First-principles data

Compound; System; Theory; Remark; Result
Mo(110)/a-Al2O3/Mo(110) stack with 6.2 extra O atoms per nm²; "Mo atom (bonded to 2 O at 2.15 to 2.25 Å and 7 Mo at 2.54 to 3.12 Å; 3.0 Å from the defect's centre; in the electrode's outer plane) at La on Mo's site (0.6 Å outside the electrode's outer plane) in a stack"; r2SCAN ΔSCF; "atoms' shifts narrowly missed their lab check; one small model of the interface; the stack has a lower, rebuilt form"; "Mo 3d5/2 core-electron binding energy (CEBE) from the Fermi level, with one-line calibration to experiment 227.93 eV; Mo 3d core-level shift relative to the mean binding energy inside the defect-free electrode -0.14 eV"
θ-TaN(0001), with a full layer of NH in the places of the next N; "Mo atom (in ClMoO2; bonded to 2 O and Cl, and to N of the surface) of the adsorbed product of the step N-H* + MoO2Cl2 → N-MoO2Cl* + HCl, surface coverage 1.12 nm⁻²"; PBEsol ΔSCF on r2SCAN+rVV10 geometries; "its lab check passed, but had no case like this; an idealized termination; the program warned about the relaxation's electronic state; the slab is probably too thin, so it may be 0.4 eV off; its calibration, in a metal, may not carry over; the product may have lower forms; less sure for a transition metal in a compound"; Mo 3d5/2 core-level binding energy (CLBE, Fermi-level reference, aligned to one measured peak) 230.04 eV
clean rutile TiO2(110); "Mo atom (in ClMoO2; bonded to 2 O and Cl, and to O of the surface) of reacted MoO2Cl2 (split into ClMoO2 (on O and Ti) and Cl (on Ti)), surface coverage 0.87 nm⁻²"; HSE06 ΔSCF on r2SCAN+rVV10 geometries; "its lab check passed, but had no case like this; its calibration, in a metal, may not carry over; other products may be lower; less sure, as electrons probably drifted into a level that the hole pulls down; functionals disagree widely; less sure for a transition metal in a compound"; BE(Mo 3d5/2) relative to E_vac of the surface prior to adsorption (single-line experimental calibration) 239.29 eV
Mo(110)-(2×1) with 0.5 ML of O in threefold hollow sites; "surface Mo atom (bonded to O and 10 Mo, and to C of the adsorbate; 1.1 Å below the adsorbate-free surface's top heavy atom) beside intact adsorbed tricarbonyl(1,3-cyclohexadiene)ruthenium, surface coverage 0.89 nm⁻²"; r2SCAN ΔSCF on r2SCAN+rVV10 geometries; "its lab check passed, but had no case like this; a bond of the surface opens"; "Mo 3d5/2 core-level binding energy (CLBE, Fermi-level reference, aligned to one measured peak) 227.92 eV; ΔBE(Mo 3d5/2) vs. the substrate peak 0.02 eV; initial-state term of ΔE_B(Mo 3d5/2) relative to the substrate line 0.11 eV; ΔBE_final(Mo 3d5/2) vs. substrate peak -0.09 eV"